Simulation summary

Crystal & Case & Theory & Remark & Nuclear quadrupole coupling constant C_Q of ¹⁷O [MHz] \\
\hline
amorphous InGaZnO4 (cooled at 270 K/ps) & O atom (bonded to 2 In and 2 Zn at 1.94 to 2.20 Å), defect-free, quenched sample 4 & LAK on r2SCAN geometries & such values missed their lab check; a learned potential made the glass; the sign means little, as η is near 1 & 2.44 \\